Calculated properties

formula & case & functional & remark & calculated energy band gap [eV] \\
\hline
bilayer of GaSe-type GaInS2 (S-In-Ga-S from the bottom) on HfSe2 in AbC BaaB stacking & stacking listed bottom to top, anions in uppercase, layers strained to a common in-plane lattice constant & r2SCAN+rVV10 & not checked against measurements & 0.85 \\